compound; symmetry; system; functional; remark; heat of formation [eV/atom]
Ge2Bi3SbTe8; Pm; 2D form, 1L; DFT (LDA); doubtful: it includes the strain energy of another functional's geometry; -0.1
InGaSc2O6; Cm; -; MACE-MPA-0 (machine-learned potential); -; -2.7